Simulation summary

When orthorhombic Ca5Cr3O12 (Pnma, no. 62) is calculated with r²SCAN+U, the mean Bader charge (Ca) is 1.62 e, the mean Bader charge (Cr) is 2.02 e and the mean Bader charge (O) is -1.18 e.
When Mg5CdS6 (C2/m) is calculated with r2SCAN meta-GGA, the mean Bader charge (Mg) is 1.71 e, the mean Bader charge (Cd) is 1.04 e and the mean Bader charge (S) is -1.60 e.
When tetragonal Y4RuPd3 (P4/mmm, no. 123) is calculated with r2SCAN meta-GGA, the mean Bader charge (Y) is 1.61 e, the mean Bader charge (Ru) is -1.76 e and the mean Bader charge (Pd) is -1.56 e.
We ran r²SCAN+U on AlRhNpO6 (P42nm) and found that its mean Bader charge (Al) is 2.60 e, its mean Bader charge (Rh) is 1.50 e, its mean Bader charge (Np) is 2.85 e and its mean Bader charge (O) is -1.16 e.
When triclinic Mg5In6 (P-1, no. 2) is calculated with r2SCAN meta-GGA, the mean Bader charge (Mg) is 1.44 e and the mean Bader charge (In) is -1.20 e.
We ran r2SCAN meta-GGA on monoclinic Pd3Pt7Cu2 (P2/m, no. 10) and found that its mean Bader charge (Pd) is 0.09 e, its mean Bader charge (Pt) is -0.15 e and its mean Bader charge (Cu) is 0.38 e.
We ran r2SCAN meta-GGA on tetragonal TiCu4ZnGa2 (P4/mmm, no. 123) and found that its mean Bader charge (Ti) is 1.33 e, its mean Bader charge (Cu) is -0.35 e, its mean Bader charge (Zn) is 0.25 e and its mean Bader charge (Ga) is -0.08 e.
When Tl5I5Br (C2/m) is calculated with r²SCAN+rVV10, the mean Bader charge (Tl) is 0.62 e, the mean Bader charge (I) is -0.49 e and the mean Bader charge (Br) is -0.64 e.
When tetragonal CaHfO3 (calcium hafnate) (P4mm, no. 99) is calculated with r2SCAN meta-GGA, the mean Bader charge (Ca) is 1.63 e, the mean Bader charge (Hf) is 2.67 e and the mean Bader charge (O) is -1.43 e.
When Zn2(PO4)F (C2/c) is calculated with r2SCAN meta-GGA, the mean Bader charge (Zn) is 1.47 e, the mean Bader charge (P) is 3.88 e, the mean Bader charge (O) is -1.51 e and the mean Bader charge (F) is -0.78 e.
We ran r2SCAN meta-GGA on Sc6In2CO (Fm-3m) and found that its mean Bader charge (Sc) is 1.45 e, its mean Bader charge (In) is -2.34 e, its mean Bader charge (C) is -2.43 e and its mean Bader charge (O) is -1.59 e.
We ran r²SCAN+U on cubic Cr3B7O13I boracite and found that its mean Bader charge (Cr) is 1.48 e, its mean Bader charge (B) is 2.43 e, its mean Bader charge (O) is -1.60 e and its mean Bader charge (I) is -0.68 e.
When tetragonal PbAl2Te4 (P4/nbm, no. 125) is calculated with r²SCAN+rVV10, the mean Bader charge (Pb) is 0.91 e, the mean Bader charge (Al) is 1.98 e and the mean Bader charge (Te) is -1.22 e.
When triclinic C15H15N3O5S (P-1, no. 2) is calculated with r²SCAN+rVV10, the mean Bader charge (C) is 0.31 e, the mean Bader charge (H) is 0.17 e, the mean Bader charge (O) is -1.33 e, the mean Bader charge (N) is -1.35 e and the mean Bader charge (S) is 3.40 e.
We ran r2SCAN meta-GGA on monoclinic Ag7Ga3 (C2/m, no. 12) and found that its mean Bader charge (Ag) is -0.10 e and its mean Bader charge (Ga) is 0.24 e.
When GeNF (Cmc21) is calculated with r²SCAN+rVV10, the mean Bader charge (Ge) is 2.34 e, the mean Bader charge (N) is -1.61 e and the mean Bader charge (F) is -0.73 e.
When tetragonal CaNi2SiP (P4/nmm, no. 129) is calculated with r2SCAN meta-GGA, the mean Bader charge (Ca) is 1.37 e, the mean Bader charge (Ni) is -0.35 e, the mean Bader charge (Si) is 0.18 e and the mean Bader charge (P) is -0.84 e.
We ran r²SCAN+rVV10 on C14H18N6 (P-1) and found that its mean Bader charge (C) is 0.06 e, its mean Bader charge (H) is 0.01 e and its mean Bader charge (N) is -0.17 e.
We ran r2SCAN meta-GGA on hexagonal Co3GaGe2 (P6/mmm, no. 191) and found that its mean Bader charge (Co) is -0.17 e, its mean Bader charge (Ga) is 0.33 e and its mean Bader charge (Ge) is 0.09 e.
We ran r2SCAN meta-GGA on cubic Nb6Ir7Al16 (Fm-3m, no. 225) and found that its mean Bader charge (Nb) is 0.78 e, its mean Bader charge (Ir) is -4.92 e and its mean Bader charge (Al) is 1.86 e.
When rhombohedral ThNF (thorium nitride fluoride) (R-3m, no. 166) is calculated with r2SCAN meta-GGA, the mean Bader charge (Th) is 2.60 e, the mean Bader charge (N) is -1.76 e and the mean Bader charge (F) is -0.84 e.
When cubic Ca4Ta6O19 (I23, no. 197) is calculated with r2SCAN meta-GGA, the mean Bader charge (Ca) is 1.66 e, the mean Bader charge (Ta) is 3.03 e and the mean Bader charge (O) is -1.31 e.
When NbTe2 (P63/mmc) is calculated with r²SCAN+rVV10, the mean Bader charge (Nb) is 1.21 e and the mean Bader charge (Te) is -0.61 e.
We ran r2SCAN meta-GGA on trigonal LiLa3B2O8 (P-3m1, no. 164) and found that its mean Bader charge (Li) is 0.90 e, its mean Bader charge (La) is 2.16 e, its mean Bader charge (B) is 2.41 e and its mean Bader charge (O) is -1.52 e.
We ran r²SCAN+rVV10 on cubic Au3ZrTe4 (P-43m, no. 215) and found that its mean Bader charge (Au) is -0.45 e, its mean Bader charge (Zr) is 1.74 e and its mean Bader charge (Te) is -0.10 e.
When CaY3Pd4 (P4/mmm) is calculated with r2SCAN meta-GGA, the mean Bader charge (Ca) is 1.33 e, the mean Bader charge (Y) is 1.65 e and the mean Bader charge (Pd) is -1.57 e.
When tetragonal V2CoAl (I4/mmm, no. 139) is calculated with r2SCAN meta-GGA, the mean Bader charge (V) is 0.31 e, the mean Bader charge (Co) is -1.65 e and the mean Bader charge (Al) is 1.03 e.
When U2PuN3 (Immm) is calculated with r2SCAN meta-GGA, the mean Bader charge (U) is 1.84 e, the mean Bader charge (Pu) is 1.52 e and the mean Bader charge (N) is -1.73 e.
We ran r²SCAN+rVV10 on monoclinic Y2Te3 (yttrium(III) telluride) (C2/c, no. 15) and found that its mean Bader charge (Y) is 1.86 e and its mean Bader charge (Te) is -1.24 e.
When monoclinic SrCuTaS4 (P21/m, no. 11) is calculated with r²SCAN+rVV10, the mean Bader charge (Sr) is 1.58 e, the mean Bader charge (Cu) is 0.50 e, the mean Bader charge (Ta) is 2.02 e and the mean Bader charge (S) is -1.02 e.
When orthorhombic SrIn2Sn6 (Cmmm, no. 65) is calculated with r2SCAN meta-GGA, the mean Bader charge (Sr) is 1.24 e, the mean Bader charge (In) is 0.20 e and the mean Bader charge (Sn) is -0.27 e.
We ran r2SCAN meta-GGA on monoclinic SnP4O12 (C2/c, no. 15) and found that its mean Bader charge (Sn) is 2.83 e, its mean Bader charge (P) is 3.89 e and its mean Bader charge (O) is -1.53 e.